Calculated properties

compound, symmetry, case, method, remark, result
4H-carborundum, "P63mc, #186", "B_Si-Mg_Si pair, 4H polytype, charge +1, spin 1, on the quasi-cubic site of Si and the quasi-cubic site of Si, about C1 symmetry, nucleus: C with 3 Si at 1.85 to 1.87 Å and 1 Mg at 2.15 Å, with the most spin", r2SCAN on HSE06 geometries, -, Voronoi spin population of the atom 0.449 electrons
monoclinic HfO2, P21/c, "Mg on Hf's site next to interstitial Cu, charge +2, spin 1/2, about C1 symmetry, nucleus: Hf with 7 O at 2.03 to 2.26 Å, 2.12 Å from the atom with the most spin", hybrid DFT (HSE06), -, Voronoi spin population of the atom -0.013 electrons; s-projected spin magnetization within the atom's PAW sphere -0.001 electrons; net p-electron spin within the atom's projector augmented-wave sphere -0.001 electrons; integrated d spin density inside the atomic PAW sphere -0.014 electrons
diamond cubic Si, Fd-3m, "Bi on Si's site next to Se on Si's site, charge 0, spin 1/2, about C3v symmetry, nucleus: Si with 4 Si at 2.35 to 2.36 Å, 3.85 Å from the atom with the most spin, mean of 3 alike", DD-PBE0 on HSE06 geometries, probably depends on the cell's size, Voronoi spin population of the atom 0.010 electrons
ordered Hf0.5Zr0.5O2, "Pc, #7", "F_O-La_Zr pair, polar orthorhombic phase, Hf and Zr in alternate (001) planes, charge -1, spin 1/2, on the O site with 1 Hf and 2 Zr at a mean 2.11 Å, about C1 symmetry, nucleus: Zr with 7 O at 2.07 to 2.22 Å, 3.3 Å from the atom with the most spin", PBEsol on HSE06 geometries, this charge is never the stable one, Voronoi spin population of the atom 0.128 electrons